Simulation summary

1. PtAgBi2O6 [R3], neutral B interstitial, 30-atom cell: PBEsol density of states N(E) averaged over approximately EF ± 0.4 eV 0.047 states/eV per atom